{"compound": "clean Ge0.875Sn0.125(001)-(2×1) strained to Ge (−1.9%)", "system": "reaction BH3(g) → BH2* + H* (dissociative adsorption) at the two atoms of one dimer (bare Ge and bare Ge), A = 2.56 nm² per surface cell", "method": "RPBE//r²SCAN+rVV10", "remark": "r2SCAN+rVV10 missed its lab check on barriers; one random arrangement of the alloy; other bonds change too", "Ea,rev [eV]": 0.15}
{"compound": "H-terminated Si(110) (one H per surface Si atom)", "system": "etch step (*Si)SiF3 + HF(g) + NH3(g) → *SiH + NH3(g) + SiF4(g) (HF breaking the last Si-Si back bond, with NH3 as the proton's relay; once the site has reacted with 2 HF), simulation cell of 1.25 nm²", "method": "HSE06-D3(BJ)//r²SCAN+rVV10 with a CCSD(T) cluster correction", "remark": "r2SCAN+rVV10 missed its lab check on barriers; may include the relief of strain in an etched pit", "ΔE‡_rev (adsorbed products → TS) [eV]": 2.90}
{"compound": "an N dangling bond (backed by two Ga and one Al) near the interface of Si3N4 on the polar faces of Al0.25Ga0.75N", "system": "1.0 Å into the Al0.25Ga0.75N from interface 2, the N face, (000-1), of Al0.25Ga0.75N against Si3N4, total charge +1, reaction: N-H + H on an anion → bare N + H2", "method": "HISS", "remark": "one path at one site in one model; the bonds that change differ from those named; the end was held apart, and is no minimum; the H2 is bound to the site; a doubtful saddle; no saddle lies above both ends; more than one step, with one saddle converged; a lower spin state wasn't relaxed; not checked against measurements", "Ea,rev [eV]": 0.00}
{"compound": "fluorinated anatase TiO2(001), with 4.7 terminal F per nm²", "system": "etch step *TiF + *O + HF(g) + H2O(g) → *TiF-F + *O-H + H2O(g) (HF splitting its H-F bond over TiF and O, with H2O as the proton's relay), surface area of 1.28 nm² per cell", "method": "RPBE//r²SCAN+rVV10", "remark": "not checked against measurements; a barrierless path may exist; a higher saddle may lie on the way; the saddle covers only a later part of the step; the saddle covers only part of the step", "barrier for the reverse step, starting from the adsorbed products [eV]": 0.52}